Calculated properties

* SnO<sub>2</sub> in non-crystalline form, reaction Sn-O + H2 → Sn-H + H-O of one molecule with one Sn-O bond, lowest found in a search over such bonds: r²SCAN on r²SCAN+rVV10 geometries (remark: the same calculation in r2SCAN+rVV10 missed its lab check on reaction energies; a learned potential made the glass; the search is unsure in glasses with a metal; reducing the cations instead may be far more favourable; the attacked bond doesn't fully break) reaction energy (from the free gas and the empty glass, negative if favourable) -0.61 eV
* bare Ir(111) surface, band of the Ir-C stretch of CH2 bonded to C and Ir (mixed with the skeletal bend at CH bonded to two C, Ir and Pt; skeletal bend at C bonded to three C and Pt; one mode per cell) at the reacting site after the step Pt(MeCp)Me3 → C9H15Pt* + H* (Pt(MeCp)Me3 dissociates at a C-H bond of the ring's methyl), 1.0 nm² cell: PBEsol (remark: the product may have lower forms) mean length of the stretching bonds 2.120 Å
* W(110)(2×1)-O at half-monolayer coverage, threefold-hollow sites, recoil ejection of O from the surface, kick 50° from the outward normal at a random open azimuth to the O atom, which has 3 O-W bonds to the surface and is outermost, 1.13 nm² cell at 0 K: r²SCAN molecular dynamics (remark: this method missed its lab check on differences between elements' cohesive energies; from the kinematics of one elastic head-on hit from behind, so not a sputtering threshold) minimum He ion energy to give the threshold recoil 13.7 eV, minimum Ne ion energy to give the threshold recoil 8.86 eV, minimum Ar ion energy to give the threshold recoil 10.7 eV, minimum Kr ion energy to give the threshold recoil 16.2 eV, minimum Xe ion energy to give the threshold recoil 22.6 eV, minimum electron energy to give the threshold recoil 60.2 keV
* beta-gallium oxide, Ca<sub>Ga</sub>–Fe<sub>Ga</sub> center, charge -1, spin 5/2, on the Ga site with 6 O at a mean 2.00 Å and the Ga site with 6 O at a mean 2.00 Å, about C1 symmetry, nucleus: O with 2 Ga at 1.83 to 1.85 Å and 1 Fe at 1.99 Å, 1.99 Å from the atom with the most spin: HSE06 net p spin on the atom (in its PAW sphere) 0.071 electrons
* clean monoclinic HfO<sub>2</sub>(-111) surface, band of the Si-Cl stretch of Cl bonded to Hf and Si (mixed with the symmetric Si-Cl stretch of Cl bonded to Si; skeletal bend at Si bonded to three Cl and O; one mode per cell) at the reacting site after the step SiCl4 → SiCl3* + Cl*, 1.3 nm² cell: PBEsol (remark: not checked against measurements; the product may have lower forms) infrared intensity (per cell, field normal to the surface) 0.3 km/mol
* amorphous Ga-Zn-O with Ga:Zn = 2:1, Ga atom (bonded to 4 O; 3.90 Å from the defect) at an O vacancy (charge 0; the missing O was bonded to 2 Ga and 1 Zn; nearest metals Ga at 1.4 Å, Zn at 1.7 Å, Ga at 1.8 Å, Zn at 3.3 Å and Ga at 3.5 Å): LAK on r²SCAN geometries (remark: such values missed their lab check; a learned potential made the glass) quadrupole coupling C_Q of ⁷¹Ga -17.2 MHz
* amorphous ZrO<sub>2</sub> sandwiched between TiN(001) electrodes with 5.2 additional O atoms/nm², Ti atom (bonded to 3 O at 1.90 to 2.24 Å and 4 N at 2.01 to 2.64 Å; bonded to the added O; 0.5 Å outside the electrode's outer plane) at O on N's site (in the electrode's outer plane) in a stack: LAK ΔSCF on r²SCAN geometries (remark: atoms' shifts narrowly missed their lab check; one small model of the interface) core-level Ti 2p3/2 binding energy (from the Fermi level, calibrated to one measured line) 456.25 eV, core-level Ti 2p binding-energy shift (relative to the mean line inside the electrode without the defect) 1.29 eV
* amorphous In-Ga-Zn-O (In:Ga:Zn = 3:2:1), In atom (bonded to 5 O; 3.85 Å from the defect) at an O vacancy holding one H (charge +1; as H on metal; the missing O was bonded to 1 In and 2 Ga; nearest metals Ga at 1.7 Å, Ga at 2.1 Å, In at 2.5 Å, Ga at 3.0 Å and Zn at 3.6 Å): HSE06 on r²SCAN geometries (remark: such values missed their lab check, which had only other elements; a learned potential made the glass) quadrupole coupling C_Q of ¹¹⁵In 215 MHz
* bare Rh(111), band of the skeletal bend at CH bonded to two C and Rh (mixed with the skeletal bend at Rh bonded to two C and 9 Rh; bend of CH bonded to two C and Rh; the highest in wavenumber of 3 such; one mode per cell) at the reacting site after the step RuCp2 → Ru(C5H5)* + C5H5*, 1.0 nm² cell: r²SCAN+rVV10 (remark: such values missed their lab check in r2SCAN+rVV10; the product may have lower forms) harmonic wavenumber 772 cm-1, harmonic wavenumber with D in place of H 719 cm-1
* silicon-I, Al<sub>Si</sub>–C<sub>i</sub> center, net spin 1 μB at charge 0 and 0 μB at charge -1, in a metastable form at charge -1: r2SCAN (remark: such barriers missed their lab check, and real ones can be far lower) classical capture barrier from the configuration-coordinate curves (electron capture at charge 0) 0.01 eV, Marcus capture barrier (electron capture at charge 0) 0.01 eV, Marcus capture barrier (hole capture at charge -1) 1.18 eV
* wurtzite beryllium oxide (#186), B<sub>Be</sub>–B<sub>Be</sub> center, in its lowest form at each charge: r2SCAN (remark: not checked against measurements) lowest principal value of the elastic dipole (positive if it expands the crystal) (charge -1, Fermi level at the valence band top) -1.1 eV, middle principal value of the elastic dipole (positive if it expands the crystal) (charge -1, Fermi level at the valence band top) 10.6 eV, highest principal value of the elastic dipole (positive if it expands the crystal) (charge -1, Fermi level at the valence band top) 25.2 eV
* the aqueous cleavage of the Si-O bond of Si(OSiH3)(OH)2-OSiH3 (a cluster model of SiO2) by HF with H3PO4, 3 further explicit waters, etchant at 1 mol/L, its parts already together, associative path: ωB97M-V/SMD//B3LYP-D4 (remark: this method missed its lab check) electronic energy of the product complex relative to the separated reactants -55.7 kJ/mol
* chlorine diffusion along the (11-21)[1-100] symmetric tilt grain boundary in hexagonal close-packed ruthenium: PBEsol (remark: the same calculation in r2SCAN missed its lab check) segregation energy from its most stable site in bulk Ru (negative if bound) -1.13 eV
* Co growth on Co(0001) by thermal ALD with alternating pulses of Co(acac)2 and H<sub>2</sub>O, doses: 10 Pa for 2 s then 100 Pa for 10 s, with 5 s purges, acac: acetylacetonate: a mean-field microkinetic model on rev-vdW-DF2 (worse than guessing on published processes) (remark: this model missed its lab check; may miss an oxide, with no Hubbard U; the model has no sink for the precursor's carbon, so any that stays limits growth; no sign that the precursor is stable; saturation is unsure, as dense layers rebuild the surface; rests on which adsorbates are assumed to crowd each other; the precursor may go on decomposing, so the real window may end far lower; the film may be impure) highest temperature of the ALD window (scanned from 50 to 400 °C) 400 °C
* amorphous In-Zn-O with In:Zn = 1:1, O atom (bonded to 3 In; 3.22 Å from the defect) at an O vacancy holding two H (charge +2; as one H on metal and a hydroxyl; the missing O was bonded to 3 In and 1 Zn; nearest metals Zn at 1.8 Å, In at 2.2 Å, In at 2.3 Å, In at 2.8 Å and In at 3.0 Å): LAK on r²SCAN geometries (remark: such values missed their lab check; a learned potential made the glass) quadrupole coupling C_Q of ¹⁷O 3.97 MHz
* the gas-phase oxidative addition RhCl(CO)2 + H2S → RhH(SH)Cl(CO)2: PW6B95-D3(BJ)//ωB97X-D3(BJ) (remark: the same calculation in ωB97M-V missed its lab check on activation energies) activation enthalpy at 298 K (from separated reactants, singlet path) -28.9 kJ/mol